DFT results

## amorphous In-Ga-Zn-O (In:Ga:Zn = 2:3:1), O atom (bonded to 2 In and 1 Ga; 2.97 Å from the defect) at an O vacancy holding one H (charge -1; as H on metal; the missing O was bonded to 2 In and 2 Ga; nearest metals Ga at 1.8 Å, In at 2.4 Å, Ga at 2.5 Å, In at 3.1 Å and In at 3.3 Å)
HSE06 on r2SCAN geometries results
remark: such values missed their lab check; a learned potential made the glass; it may ionize in a larger cell; metals trap two of the electrons, and in HSE06 such forms are almost never as stable as charge +1
¹⁷O quadrupolar coupling constant C_Q: 4.24 MHz

## amorphous In-Ga oxide (In:Ga = 1:5), O atom (bonded to 1 In and 2 Ga; to 3 Ga without the defect; 2.73 Å from the defect) at an O vacancy holding one H (charge +1; as H on metal; the missing O was bonded to 1 In and 2 Ga; nearest metals Ga at 1.8 Å, In at 2.3 Å, Ga at 3.0 Å, Ga at 3.6 Å and Ga at 3.7 Å)
r²SCAN results
remark: such values missed their lab check; a learned potential made the glass; includes a lasting rearrangement of the glass; the sign means little, as η is near 1
¹⁷O quadrupolar coupling constant C_Q: 5.74 MHz
ηQ: 0.91

## amorphous In-Ga-Zn-O (In:Ga:Zn = 3:2:1), O atom (bonded to 4 In at 2.15 to 2.56 Å), quenched structure 3, no defects
r2SCAN with semicore states results
remark: such values missed their lab check; a learned potential made the glass
¹⁷O quadrupolar coupling constant C_Q: 3.62 MHz

## amorphous indium zinc oxide with an atomic In:Zn ratio of 1:3, O atom (bonded to 1 In and 3 Zn at 2.01 to 2.13 Å), quenched structure 5, no defects
LAK on r2SCAN geometries results
remark: such values missed their lab check; a learned potential made the glass; the sign means little, as η is near 1
¹⁷O quadrupolar coupling constant C_Q: 1.25 MHz

## amorphous indium zinc oxide with an atomic In:Zn ratio of 5:1, O atom (bonded to 2 In and 1 Zn; 3.56 Å from the defect) at interstitial H (charge -1; as a hydroxyl; nearest metals Zn at 2.2 Å, In at 2.4 Å, In at 2.5 Å, In at 2.7 Å and In at 3.1 Å)
HSE06 on r2SCAN geometries results
remark: such values missed their lab check; a learned potential made the glass; the structure isn't a minimum in HSE06; it may ionize in a larger cell; metals trap two of the electrons, and in HSE06 such forms are almost never as stable as charge +1; includes a lasting rearrangement of the glass
¹⁷O quadrupolar coupling constant C_Q: 5.84 MHz

## amorphous In2O3, O atom (bonded to 4 In; 3.40 Å from the defect) at an O vacancy with one H 2.8 Å away (charge -1; as H on metal; the missing O was bonded to 4 In; the metals nearest to the vacant site are In at 1.8 Å, In at 2.1 Å, In at 2.1 Å, In at 2.6 Å and In at 3.7 Å)
HSE06 on r2SCAN geometries results
remark: such values missed their lab check; a learned potential made the glass; it may ionize in a larger cell; metals trap two of the electrons, and in HSE06 such forms are almost never as stable as charge +1; the sign means little, as η is near 1
¹⁷O quadrupolar coupling constant C_Q: -2.05 MHz

## amorphous gallium zinc oxide with an atomic Ga:Zn ratio of 1:2, O atom (bonded to 1 Ga and 3 Zn; to 1 Ga and 2 Zn without the defect; 2.96 Å from the defect) at interstitial H (charge -1; as H on metal; nearest metals Zn at 1.6 Å, Zn at 1.7 Å, Zn at 2.9 Å, Zn at 3.1 Å and Ga at 3.2 Å)
LAK on r2SCAN geometries results
remark: such values missed their lab check; a learned potential made the glass; usually not the lowest form at this charge
¹⁷O quadrupolar coupling constant C_Q: -3.65 MHz

## amorphous In-Zn oxide (In:Zn = 2:1), O atom (bonded to 3 In and 1 Zn at 1.93 to 2.20 Å), defect-free, quenched sample 3
LAK on r2SCAN geometries results
remark: such values missed their lab check; a learned potential made the glass
¹⁷O quadrupolar coupling constant C_Q: -2.80 MHz

## amorphous indium zinc oxide with an atomic In:Zn ratio of 1:2, O atom (bonded to 1 In and 3 Zn; 3.55 Å from the defect) at an O vacancy holding one H (charge +1; as H on metal; the missing O was bonded to 4 Zn; nearest metals Zn at 1.9 Å, Zn at 1.9 Å, Zn at 2.0 Å, Zn at 2.5 Å and Zn at 3.5 Å)
LAK on r2SCAN geometries results
remark: such values missed their lab check; a learned potential made the glass
¹⁷O quadrupolar coupling constant C_Q: 3.17 MHz

## amorphous Ga-Zn oxide (Ga:Zn = 5:1), O atom (bonded to 3 Ga; 3.03 Å from the defect) at interstitial H (charge -1; as a hydroxyl; nearest metals Ga at 2.3 Å, Ga at 2.4 Å, Ga at 2.6 Å, Zn at 2.7 Å and Ga at 3.1 Å)
HSE06 on r2SCAN geometries results
remark: such values missed their lab check; a learned potential made the glass; metals trap two of the electrons
¹⁷O quadrupolar coupling constant C_Q: 5.17 MHz

## amorphous In-Ga-Zn-O (In:Ga:Zn = 2:1:1), O atom (bonded to 3 In; 2.73 Å from the defect) at an O vacancy with one H 2.6 Å away (charge -1; as H on metal; the missing O was bonded to 3 In; the metals nearest to the vacant site are In at 1.7 Å, In at 1.8 Å, In at 2.3 Å, In at 3.1 Å and Ga at 3.4 Å)
LAK on r2SCAN geometries results
remark: such values missed their lab check; a learned potential made the glass; it may ionize in a larger cell; metals trap two of the electrons, and in HSE06 such forms are almost never as stable as charge +1
¹⁷O quadrupolar coupling constant C_Q: 2.49 MHz

## amorphous In-Ga-Zn oxide (In:Ga:Zn = 1:4:1), O atom (bonded to 3 Ga; 3.78 Å from the defect) at interstitial H (charge +1; as a hydroxyl; nearest metals Ga at 2.3 Å, Zn at 2.4 Å, Zn at 2.4 Å, Ga at 2.7 Å and Ga at 3.0 Å)
LAK on r2SCAN geometries results
remark: such values missed their lab check; a learned potential made the glass
¹⁷O quadrupolar coupling constant C_Q: 5.81 MHz

## amorphous indium gallium oxide with an atomic In:Ga ratio of 1:1, O atom (bonded to 2 In and 1 Ga; 3.36 Å from the defect) at an O vacancy (charge +2; the missing O was bonded to 3 In and 1 Ga; nearest metals In at 2.3 Å, Ga at 2.4 Å, In at 2.6 Å, In at 2.8 Å and In at 3.8 Å)
LAK on r2SCAN geometries results
remark: such values missed their lab check; a learned potential made the glass
¹⁷O quadrupolar coupling constant C_Q: 3.11 MHz

## amorphous In-Ga-Zn oxide (In:Ga:Zn = 1:2:1), O atom (of a hydroxyl; neighbours Ga at 1.96 Å (which has 5 O), Zn at 2.06 Å (3 O); H at 0.969 Å; 0.97 Å from the defect) at interstitial H (charge -1; as a hydroxyl; nearest metals Zn at 2.5 Å, Ga at 2.5 Å, Ga at 2.6 Å, Zn at 2.9 Å and Ga at 3.1 Å)
HSE06 on r2SCAN geometries results
remark: such values missed their lab check; a learned potential made the glass; it may ionize in a larger cell; metals trap two of the electrons, and in HSE06 such forms are almost never as stable as charge +1; includes a lasting rearrangement of the glass; the sign means little, as η is near 1
¹⁷O quadrupolar coupling constant C_Q: -6.17 MHz
ηQ: 0.93

## amorphous In-Ga-Zn oxide (In:Ga:Zn = 2:1:2), O atom (bonded to 4 Zn; 3.59 Å from the defect) at an O vacancy (charge 0; the missing O was bonded to 1 Ga and 3 Zn; nearest metals Zn at 1.2 Å, Ga at 1.9 Å, Zn at 2.3 Å, Zn at 2.6 Å and Zn at 3.6 Å)
HSE06 on r2SCAN geometries results
remark: such values missed their lab check; a learned potential made the glass
¹⁷O quadrupolar coupling constant C_Q: -1.87 MHz

## amorphous In-Zn oxide (In:Zn = 1:1), O atom (neighbours Zn at 1.92 Å (which has 4 O), Zn at 1.98 Å (4 O), In at 2.12 Å (5 O), In at 2.53 Å (5 O); 2.38 Å from the defect) at an O vacancy with one H 4.1 Å away (charge -1; as H on metal; the missing O was bonded to 2 In and 2 Zn; the metals nearest to the vacant site are Zn at 1.6 Å, In at 1.8 Å, In at 2.5 Å, In at 3.1 Å and Zn at 3.3 Å)
LAK on r2SCAN geometries results
remark: such values missed their lab check; a learned potential made the glass; metals trap two of the electrons, and in HSE06 such forms are almost never as stable as charge +1
¹⁷O quadrupolar coupling constant C_Q: 2.68 MHz
ηQ: 0.53

## amorphous In-Ga-Zn-O (In:Ga:Zn = 3:1:1), O atom (bonded to 3 In; 3.56 Å from the defect) at an O vacancy (charge +2; the missing O was bonded to 1 In and 2 Ga; nearest metals Ga at 2.1 Å, Ga at 2.2 Å, In at 2.8 Å, In at 3.4 Å and In at 3.5 Å)
LAK on r2SCAN geometries results
remark: such values missed their lab check; a learned potential made the glass
¹⁷O quadrupolar coupling constant C_Q: 3.82 MHz

## amorphous In-Ga-Zn oxide (In:Ga:Zn = 1:3:6), O atom (bonded to 1 Ga and 3 Zn; 3.61 Å from the defect) at an O vacancy with one H 2.9 Å away (charge -1; as H on metal; the missing O was bonded to 1 Ga and 2 Zn; the metals nearest to the vacant site are Ga at 1.5 Å, Zn at 1.7 Å, Zn at 1.8 Å, Zn at 2.7 Å and Ga at 3.3 Å)
r²SCAN results
remark: such values missed their lab check; a learned potential made the glass; metals trap two of the electrons, and in HSE06 such forms are almost never as stable as charge +1; the sign means little, as η is near 1
¹⁷O quadrupolar coupling constant C_Q: 1.30 MHz
ηQ: 0.95

## amorphous gallium zinc oxide with an atomic Ga:Zn ratio of 1:5, O atom (neighbours Zn at 1.95 Å (which has 4 O), Zn at 1.97 Å (4 O), Zn at 1.99 Å (4 O), Zn at 2.01 Å (4 O); 2.16 Å from the defect) at an O vacancy (charge +2; the missing O was bonded to 4 Zn; nearest metals Zn at 2.1 Å, Zn at 2.4 Å, Zn at 2.5 Å, Zn at 2.5 Å and Zn at 3.0 Å)
LAK on r2SCAN geometries results
remark: such values missed their lab check; a learned potential made the glass
¹⁷O quadrupolar coupling constant C_Q: -1.16 MHz
ηQ: 0.89

## amorphous gallium zinc oxide with an atomic Ga:Zn ratio of 1:1, O atom (bonded to 1 Ga and 2 Zn; 3.86 Å from the defect) at interstitial H (charge +1; as a hydroxyl; nearest metals Zn at 2.3 Å, Zn at 2.3 Å, Ga at 2.4 Å, Zn at 2.5 Å and Ga at 3.0 Å)
LAK on r2SCAN geometries results
remark: such values missed their lab check; a learned potential made the glass
¹⁷O quadrupolar coupling constant C_Q: 3.64 MHz

## amorphous In-Ga-Zn oxide (In:Ga:Zn = 1:1:2), O atom (bonded to 1 In and 3 Zn; 2.98 Å from the defect) at an O vacancy holding two H (charge +2; as one H on metal and a hydroxyl; the missing O was bonded to 1 Ga and 2 Zn; nearest metals Ga at 1.9 Å, Zn at 2.0 Å, Zn at 2.5 Å, Ga at 3.3 Å and Zn at 3.4 Å)
LAK on r2SCAN geometries results
remark: such values missed their lab check; a learned potential made the glass; the sign means little, as η is near 1
¹⁷O quadrupolar coupling constant C_Q: -1.99 MHz

## amorphous indium gallium oxide with an atomic In:Ga ratio of 2:1, O atom (bonded to 1 In and 2 Ga; 2.88 Å from the defect) at an O vacancy (charge +2; the missing O was bonded to 2 In and 1 Ga; nearest metals Ga at 2.0 Å, In at 2.3 Å, In at 2.5 Å, Ga at 2.7 Å and In at 3.0 Å)
r²SCAN results
remark: such values missed their lab check; a learned potential made the glass
¹⁷O quadrupolar coupling constant C_Q: 4.67 MHz
ηQ: 0.85

## amorphous indium gallium oxide with an atomic In:Ga ratio of 3:1, O atom (bonded to 2 In and 1 Ga; 3.89 Å from the defect) at interstitial H (charge +1; as a hydroxyl; nearest metals Ga at 2.2 Å, In at 2.6 Å, In at 2.6 Å, In at 2.7 Å and In at 2.7 Å)
HSE06 on r2SCAN geometries results
remark: such values missed their lab check; a learned potential made the glass
¹⁷O quadrupolar coupling constant C_Q: 4.21 MHz

## amorphous In-Ga-Zn oxide (In:Ga:Zn = 10:1:1), O atom (bonded to 2 In, 1 Ga and 1 Zn; 3.03 Å from the defect) at an O vacancy (charge 0; the missing O was bonded to 2 In and 1 Ga; nearest metals In at 1.7 Å, Ga at 1.8 Å, In at 2.6 Å, Zn at 3.7 Å and Ga at 3.8 Å)
HSE06 on r2SCAN geometries results
remark: such values missed their lab check; a learned potential made the glass
¹⁷O quadrupolar coupling constant C_Q: -1.73 MHz